Simulation summary

zirconium diboride (ZrB2) in P6/mmm, interstitial Cl (Cl_i) diffusion by r²SCAN (remark: not checked against measurements) → migration barrier for diffusion in three dimensions (without zero-point energy) 1.15 eV, migration barrier for diffusion in three dimensions (with zero-point energy) 1.12 eV
hafnium (Hf) in P63/mmc, interstitial C (C_i) diffusion by PBEsol on rescaled r²SCAN geometries (remark: the same calculation in r2SCAN missed its lab check on diffusivities) → migration barrier for diffusion in three dimensions (without zero-point energy) 2.75 eV, migration barrier for diffusion in three dimensions (with zero-point energy from r2SCAN) 2.72 eV
Al in Fm-3m, He migration by the interstitial mechanism by r²SCAN (remark: not checked against measurements) → migration barrier for diffusion in three dimensions (without zero-point energy) 0.14 eV, migration barrier for diffusion in three dimensions (with zero-point energy) 0.10 eV
trinickel silicide (Ni3Si) in Pm-3m, interstitial Br (Br_i) diffusion, host Si pushed off its site and replaced by Br in the relaxed initial state by RPBE on rescaled r²SCAN geometries (remark: not checked against measurements; the small cell strains the interstitial, raising its energy; the small cell strains the saddle, raising its energy; reaching this path from the most stable site may cost more) → migration barrier for diffusion in three dimensions (without zero-point energy) 0.52 eV, migration barrier for diffusion in three dimensions (with zero-point energy from r2SCAN) 0.52 eV
tungsten disilicide (WSi2) in I4/mmm, interstitial H (H_i) diffusion by RPBE on rescaled r²SCAN geometries (remark: not checked against measurements) → migration barrier for diffusion in three dimensions (without zero-point energy) 0.71 eV, migration barrier for diffusion in three dimensions (with zero-point energy from r2SCAN) 0.67 eV
iridium oxide (IrO2) in P42/mnm, interstitial N (N_i) diffusion, host O pushed off its site and replaced by N in the relaxed initial state by r²SCAN (remark: not checked against measurements) → migration barrier for diffusion in three dimensions (without zero-point energy) 2.40 eV, migration barrier for diffusion in three dimensions (with zero-point energy) 2.33 eV
Ta4N3 in I4/mmm, H migration by the interstitial mechanism by r²SCAN (remark: not checked against measurements) → migration barrier for diffusion in three dimensions (without zero-point energy) 3.18 eV, migration barrier for diffusion in three dimensions (with zero-point energy) 3.31 eV